First-principles data

GFN1-xTB (tight binding) gives Al2GaInNP3 in Cm (remark: doubtful: it includes the strain energy of another functional's geometry) a formation energy referenced to the P3m1 phases of In2Al2NP3 and Ga2Al2NP3 of -45.13 meV per atom.